Simulation summary

compound & space group & system & theory & remark & calculated E$_{g}$ [eV] & observed \\
\hline
MgPb$_{5}$O$_{6}$ & P4mm & at 3 GPa & vdW-DF & - & 1.17 & - \\
SrHg$_{2}$InBi & C2/m & +2% (010) biaxial strain & HSEsol & - & 0.00 & - \\
Y$_{5}$N$_{3}$O$_{3}$ & Pmm2 & - & PBEsol & - & 2.15 & - \\
YLu$_{3}$Cu$_{4}$C$_{4}$ & Fmm2 & - & PBEsol & - & 0.00 & - \\
HfO2 & Pbcn & -0.75% uniaxial strain along [001] & evGW@r2SCAN & - & 7.36 & HfO2 (phase not stated): band gap = 6.0 eV (gate oxide) \\
Cs2RbTaS2Se2 & Cmm2 & - & HSE06 & - & 3.41 & - \\
C$_{2}$H$_{6}$Hg$_{2}$O$_{6}$Se$_{2}$ & C2/c & at 6 GPa & HSE06+D3 & - & 3.20 & - \\
SrCa$_{3}$Ir$_{2}$Ag$_{2}$N$_{2}$ & Pmma & - & r2SCAN & - & 0.00 & - \\
VCd3 & Pm-3m & -1% uniaxial strain along [110] & r2SCAN & not the ground state & 0.00 & - \\
LuCuNiGe$_{2}$ & I-4m2 & - & PBEsol & - & 0.00 & - \\
ZnZrPd$_{2}$ & P6$_{3}$/mmc & constrained to the MgZrPd$_{2}$ lattice & HSE06 & - & 0.00 & - \\
CaZrTi$_{2}$O$_{7}$ & C2 & - & optB88-vdW & - & 3.68 & - \\
CsKSe & P4/nmm & - & M08-HX & - & 4.40 & - \\
tantalum pentafluoride & P4/n & constrained to the VF$_{5}$ lattice & HSE06+D3 & - & 8.21 & - \\
V$_{5}$MnFe$_{4}$ & P4/mmm & +1.5% (001) biaxial strain & r2SCAN & doubtful & 0.00 & - \\
AgCuZn$_{4}$ & C2/m & -1.5% (100) biaxial strain & r2SCAN & - & 0.00 & - \\
SnGe$_{3}$Si$_{10}$ & R3m & +2% (0001) biaxial strain & revTPSS & - & 0.00 & - \\
CsHgScF$_{6}$ & P312 & - & HSE06 & - & 5.40 & - \\
Pb$_{3}$CdS$_{3}$Se & R3m & - & optB88-vdW & - & 0.74 & - \\
Cu2CoGaSe4 & I-42m & - & PBEsol & - & 0.00 & - \\
Ru$_{3}$Ir & P3m1 & -3.6% (0001) biaxial strain & LDA & - & 0.00 & - \\
ZrTiS4 & I-4 & - & GW (G0W0@PBE) & - & 2.83 & - \\
ordered GaTe$_{0.25}$Se$_{0.25}$S$_{0.5}$ & - & ultrathin sheet & LDA & - & 1.53 & - \\
Ti$_{2}$PtAl$_{3}$ & Cmmm & - & LDA (VWN) & - & 0.00 & - \\